| formula | case | method | remark | H(298 K) − ΣH(free reactants, 298 K) [kJ mol⁻¹] |
|---|---|---|---|---|
| entrance-channel complex of the gas-phase HfF4 + AlH(CH3)2 → HfHF3 + Al(CH3)2F exchange reaction | multiplicity = 1 | r2SCAN-D4//ωB97X-D3(BJ) | not checked against measurements | -94.3 |